compound	symmetry	functional	volume [Å³/atom]
CsY2Ga2Te2 (cesium yttrium gallium telluride)	P-3m1, #164	r2SCAN+rVV10	30.4
CsZr2OTe2	P4/mmm	r2SCAN+rVV10	27.9